First-principles data

- amorphous ternary oxide containing indium and gallium in a mole ratio of 1 to 5, O atom (bonded to 1 In and 2 Ga; 2.97 Å from the defect) at an O vacancy holding one H (charge -1; as H on metal; the missing O was bonded to 1 In and 2 Ga; nearest metals In at 1.9 Å, Ga at 2.0 Å, Ga at 2.8 Å, Ga at 3.5 Å and Ga at 3.6 Å): LAK on r²SCAN geometries (remark: such values missed their lab check; a learned potential made the glass; it may ionize in a larger cell; metals trap two of the electrons, and in HSE06 such forms are almost never as stable as charge +1) nuclear quadrupole coupling constant C_Q of ¹⁷O 4.13 MHz
- amorphous 1:2:1 indium-gallium-zinc oxide, O atom (bonded to 1 In, 1 Ga and 2 Zn; 2.99 Å from the defect) at an O vacancy holding one H (charge +1; as H on metal; the missing O was bonded to 1 In and 2 Ga; nearest metals Ga at 1.6 Å, Ga at 2.8 Å, In at 2.8 Å, In at 2.9 Å and Zn at 3.2 Å): LAK on r²SCAN geometries (remark: such values missed their lab check; a learned potential made the glass) nuclear quadrupole coupling constant C_Q of ¹⁷O -1.88 MHz
- amorphous ternary oxide containing indium and zinc in a mole ratio of 1 to 2, O atom (bonded to 2 In and 1 Zn; 3.11 Å from the defect) at an O vacancy holding one H (charge -1; as H on metal; the missing O was bonded to 4 Zn; nearest metals Zn at 1.7 Å, Zn at 1.7 Å, Zn at 1.9 Å, Zn at 2.3 Å and Zn at 3.2 Å): LAK on r²SCAN geometries (remark: such values missed their lab check; a learned potential made the glass; it may ionize in a larger cell; metals trap two of the electrons, and in HSE06 such forms are almost never as stable as charge +1) nuclear quadrupole coupling constant C_Q of ¹⁷O 4.79 MHz
- amorphous ternary oxide containing gallium and zinc in a mole ratio of 1 to 5, O atom (bonded to 2 Ga and 2 Zn; to 2 Ga and 1 Zn without the defect; 2.33 Å from the defect) at an O vacancy holding two H (charge +2; as one H on metal and a hydroxyl; the missing O was bonded to 1 Ga and 3 Zn; nearest metals Ga at 1.8 Å, Zn at 1.9 Å, Zn at 2.5 Å, Ga at 3.2 Å and Zn at 3.2 Å): r²SCAN (remark: such values missed their lab check; a learned potential made the glass) nuclear quadrupole coupling constant C_Q of ¹⁷O -3.78 MHz, quadrupole asymmetry parameter η 0.51
- amorphous Ga-Zn oxide (Ga:Zn = 1:1), O atom (bonded to 2 Ga and 1 Zn; 2.80 Å from the defect) at interstitial H (charge -1; as a hydroxyl; nearest metals Zn at 2.4 Å, Ga at 2.5 Å, Ga at 2.6 Å, Zn at 2.7 Å and Ga at 3.0 Å): HSE06 on r²SCAN geometries (remark: such values missed their lab check; a learned potential made the glass; metals trap two of the electrons; includes a lasting rearrangement of the glass) nuclear quadrupole coupling constant C_Q of ¹⁷O -5.17 MHz
- amorphous 3:2:1 indium-gallium-zinc oxide, O atom (neighbours In at 2.10 Å (which has 5 O), In at 2.11 Å (6 O), In at 2.11 Å (5 O); 3.02 Å from the defect) at an O vacancy holding one H (charge -1; as H on metal; the missing O was bonded to 2 In and 1 Ga; nearest metals In at 1.9 Å, In at 2.1 Å, Ga at 2.4 Å, Ga at 3.3 Å and Ga at 3.4 Å): HSE06 on r²SCAN geometries (remark: such values missed their lab check; a learned potential made the glass; it may ionize in a larger cell; metals trap two of the electrons, and in HSE06 such forms are almost never as stable as charge +1) nuclear quadrupole coupling constant C_Q of ¹⁷O 6.11 MHz, quadrupole asymmetry parameter η 0.11
- amorphous ternary oxide containing gallium and zinc in a mole ratio of 5 to 1, O atom (of a hydroxyl; neighbours Ga at 1.89 Å (which has 4 O), Ga at 1.89 Å (3 O); H at 0.973 Å; 0.97 Å from the defect) at an O vacancy holding two H (charge +2; as one H on metal and a hydroxyl; the missing O was bonded to 3 Ga; nearest metals Ga at 1.8 Å, Ga at 2.0 Å, Ga at 2.2 Å, Ga at 3.1 Å and Zn at 3.6 Å): r²SCAN (remark: such values missed their lab check; a learned potential made the glass) nuclear quadrupole coupling constant C_Q of ¹⁷O 8.14 MHz, quadrupole asymmetry parameter η 0.53
- amorphous 5:1:6 indium-gallium-zinc oxide, O atom (of a hydroxyl; neighbours Zn at 1.99 Å (which has 4 O), Zn at 1.99 Å (4 O), In at 2.49 Å (4 O); H at 0.971 Å; 0.97 Å from the defect) at interstitial H (charge -1; as a hydroxyl; nearest metals Zn at 2.4 Å, Zn at 2.4 Å, In at 2.6 Å, In at 2.7 Å and Ga at 3.1 Å): LAK on r²SCAN geometries (remark: such values missed their lab check; a learned potential made the glass; it may ionize in a larger cell; metals trap two of the electrons, and in HSE06 such forms are almost never as stable as charge +1) nuclear quadrupole coupling constant C_Q of ¹⁷O -6.61 MHz, quadrupole asymmetry parameter η 0.41
- amorphous ternary oxide containing indium and gallium in a mole ratio of 2 to 1, O atom (bonded to 1 In and 2 Ga; 2.86 Å from the defect) at an O vacancy (charge 0; the missing O was bonded to 2 In and 1 Ga; nearest metals In at 1.6 Å, Ga at 1.7 Å, In at 2.6 Å, In at 3.3 Å and In at 3.6 Å): LAK on r²SCAN geometries (remark: such values missed their lab check; a learned potential made the glass) nuclear quadrupole coupling constant C_Q of ¹⁷O 4.75 MHz
- amorphous ternary oxide containing indium and zinc in a mole ratio of 2 to 1, O atom (bonded to 3 In and 1 Zn at 2.07 to 2.15 Å), undefected host, quenched structure no. 4: r²SCAN (remark: such values missed their lab check; a learned potential made the glass; the sign means little, as η is near 1) nuclear quadrupole coupling constant C_Q of ¹⁷O -0.54 MHz, quadrupole asymmetry parameter η 0.97
- amorphous ternary oxide containing indium and gallium in a mole ratio of 1 to 2, O atom (bonded to 2 In and 1 Ga; 3.33 Å from the defect) at an O vacancy (charge +2; the missing O was bonded to 1 In and 2 Ga; nearest metals In at 2.4 Å, Ga at 2.5 Å, Ga at 2.6 Å, Ga at 2.8 Å and Ga at 3.2 Å): LAK on r²SCAN geometries (remark: such values missed their lab check; a learned potential made the glass; includes a lasting rearrangement of the glass) nuclear quadrupole coupling constant C_Q of ¹⁷O 4.19 MHz
- amorphous In-Ga-Zn oxide (In:Ga:Zn = 10:1:1), O atom (bonded to 4 In; to 3 In without the defect; 3.15 Å from the defect) at interstitial H (charge -1; as a hydroxyl; nearest metals Ga at 2.4 Å, In at 2.6 Å, In at 2.7 Å, In at 2.7 Å and In at 3.2 Å): r²SCAN (remark: such values missed their lab check; a learned potential made the glass; metals trap two of the electrons, and in HSE06 such forms are almost never as stable as charge +1; includes a lasting rearrangement of the glass) nuclear quadrupole coupling constant C_Q of ¹⁷O 1.78 MHz, quadrupole asymmetry parameter η 0.48
- amorphous 1:1:4 indium-gallium-zinc oxide, O atom (bonded to 1 In, 1 Ga and 1 Zn; 2.96 Å from the defect) at interstitial H (charge +1; as a hydroxyl; nearest metals Zn at 2.4 Å, Ga at 2.4 Å, Zn at 2.6 Å, In at 2.7 Å and Ga at 3.3 Å): LAK on r²SCAN geometries (remark: such values missed their lab check; a learned potential made the glass; includes a lasting rearrangement of the glass) nuclear quadrupole coupling constant C_Q of ¹⁷O 4.35 MHz
- amorphous In-Ga-Zn oxide (In:Ga:Zn = 2:3:1), O atom (bonded to 1 In, 1 Ga and 1 Zn; 2.08 Å from the defect) at interstitial H (charge +1; as a hydroxyl; nearest metals Ga at 2.3 Å, Zn at 2.5 Å, In at 2.6 Å, Ga at 3.0 Å and In at 3.2 Å): LAK on r²SCAN geometries (remark: such values missed their lab check; a learned potential made the glass) nuclear quadrupole coupling constant C_Q of ¹⁷O -4.12 MHz
- amorphous 2:1:3 indium-gallium-zinc oxide, O atom (bonded to 1 In and 2 Zn at 1.91 to 2.11 Å), undefected host, quenched structure no. 7: HSE06 on r²SCAN geometries (remark: such values missed their lab check; a learned potential made the glass) nuclear quadrupole coupling constant C_Q of ¹⁷O 4.94 MHz
- amorphous In-Ga-Zn oxide (In:Ga:Zn = 1:4:1), O atom (bonded to 1 In and 2 Ga at 1.82 to 2.22 Å), defect-free, quenched sample 7: HSE06 on r²SCAN geometries (remark: such values missed their lab check; a learned potential made the glass; the sign means little, as η is near 1) nuclear quadrupole coupling constant C_Q of ¹⁷O 4.71 MHz